Computed values

Compound  System  Method  Result
the third transition state in the aqueous cleavage of the Si-O bond of Si(OH)2F-OSiH3 (a cluster model of SiO2) by HF  6 further explicit waters, etchant at 1 mol/L, associative path; at this point: Si-O breaks  B3LYP-D4/C-PCM  Si–O distance to the leaving group 2.207 Å; magnitude of the imaginary vibrational frequency 147 cm^-1
third intermediate in the aqueous cleavage of the Si-O bond of Si(OSiH3)3-OH (a cluster model of SiO2) by water (helped by H2PO4⁻)  3 further explicit waters, etchant at 1 mol/L, associative path; at this point: adduct  B3LYP-D4/C-PCM  Si–O distance to the leaving group 1.917 Å
the third transition state in the aqueous cleavage of the Si-O bond of Si(OH)3-OSi(OH)3 (a cluster model of SiO2) by water  6 further explicit waters, in pure water, associative path; at this point: H transfer  B3LYP-D4/C-PCM  Si–O distance to the leaving group 1.881 Å; magnitude of the imaginary vibrational frequency 517 cm^-1
second intermediate in the aqueous cleavage of the Si-O bond of Si(OH)$_{2}$F-OSiH$_{3}$ (a cluster model of SiO$_{2}$) by water  4 further explicit waters, in pure water, associative path; at this point: adduct  B3LYP-D4/C-PCM  Si–O distance to the leaving group 1.765 Å
first intermediate in the aqueous cleavage of the Si-O bond of Si(CF3)(OH)2-OSiH3 (a cluster model of a low-k film or a silane's monolayer) by HF with H3O⁺  3 further explicit waters, etchant at 1 mol/L, its parts already together, associative path; at this point: adduct  B3LYP-D4/C-PCM  Si–O distance to the leaving group 1.652 Å; Si–F bond distance (new bond) 1.731 Å; new bond–leaving group bond angle 92 °
the third transition state in the aqueous cleavage of the Si-O bond of Si(OH)2F-OSi(OH)3 (a cluster model of SiO2) by water  4 further explicit waters, in pure water, associative path; at this point: H transfer  B3LYP-D4/C-PCM  Si–O distance to the leaving group 1.819 Å; magnitude of the imaginary vibrational frequency 522 cm^-1
the third transition state in the aqueous cleavage of the Si-O bond of Si(NH2)3-OSiH3 (a cluster model of silicon oxynitride) by water (helped by NH3)  3 further explicit waters, etchant at 1 mol/L, associative path; at this point: Si-O breaks  B3LYP-D4/C-PCM  Si–O distance to the leaving group 2.463 Å; magnitude of the imaginary vibrational frequency 105 cm^-1
Si(OSiH$_{3}$)(OH)$_{2}$-OSiH$_{3}$ cluster (model for SiO$_{2}$) at the second transition state of aqueous Si-O bond cleavage by acid hydrolysis with H$_{3}$O⁺  2 further explicit waters, etchant at 1 mol/L, associative path; at this point: Si-O breaks and H transfer  B3LYP-D4/C-PCM  Si–O distance to the leaving group 2.274 Å; magnitude of the imaginary vibrational frequency 156 cm^-1
first intermediate in the aqueous cleavage of the Si-O bond of Si(OH)3-OAs(OH)2 (a cluster model of arsenic-doped oxide) by two HF  3 further explicit waters, etchant at 1 mol/L, its parts already together, associative path; at this point: adduct  B3LYP-D4/C-PCM  Si–O distance to the leaving group 1.674 Å; Si–F bond distance (new bond) 1.744 Å; new bond–leaving group bond angle 91 °
TS3 for Si-O bond rupture in the SiO$_{2}$ model cluster SiF$_{3}$-OSi(OH)$_{3}$ by H$_{2}$O$_{2}$ in water, with the O-O bond of H$_{2}$O$_{2}$ unbroken  3 further explicit waters, etchant at 1 mol/L, associative path; at this point: H transfer  B3LYP-D4/C-PCM  Si–O distance to the leaving group 1.872 Å; magnitude of the imaginary vibrational frequency 450 cm^-1
first transition state in the aqueous cleavage of the Si-O bond of Si(OSiH3)(OH)2-OH (a cluster model of SiO2) by F⁻ with NH4⁺  3 further explicit waters, etchant at 1 mol/L, its parts already together, associative path; at this point: Si-F forms  B3LYP-D4/C-PCM  Si–O distance to the leaving group 1.658 Å; magnitude of the imaginary vibrational frequency 158 cm^-1; interatomic distance r(Si-F) for the developing bond 2.284 Å; bond angle between the attacking and departing groups 79 °
second transition state in the aqueous cleavage of the Si-O bond of Si(OSiH3)2(OH)-OH (a cluster model of SiO2) by HO2⁻ (keeping its O-O bond)  3 further explicit waters, etchant at 1 mol/L, associative path; at this point: H transfer  B3LYP-D4/C-PCM  Si–O distance to the leaving group 1.940 Å; magnitude of the imaginary vibrational frequency 263 cm^-1